First-principles data

| Compound | Space group | Theory | Elongation of the equilibrium crystal habit | ECS flatness | Weighted surface energy of the Wulff shape [J/m2] | Formation energy at a particle size of 5 nm [eV/atom] | Sphericity of the Wulff shape |
|---|---|---|---|---|---|---|---|
| K3InSb2 | Ibam | r2SCAN+rVV10 | 1.04 | 1.417 | 0.31 | -0.466 | 0.91 |